First-principles data

HSE06 with spin–orbit coupling gives holes in monoclinic BaB₂S₄ in Cc, no. 9 a Seebeck coefficient S at T = 900 K and doping concentration 1e+18 cm⁻³ of 806 μV/K, a Seebeck coefficient S at T = 900 K and doping concentration 1e+19 cm⁻³ of 607 μV/K, a Seebeck coefficient S at T = 900 K and doping concentration 1e+20 cm⁻³ of 409 μV/K and a Seebeck coefficient S at T = 900 K and doping concentration 1e+21 cm⁻³ of 210 μV/K.
r2SCAN and r2SCAN+rVV10 predicts that orthorhombic barium magnesium telluride (BaMgTe₂) in Pnma, no. 62 has a static dielectric constant of 19.2.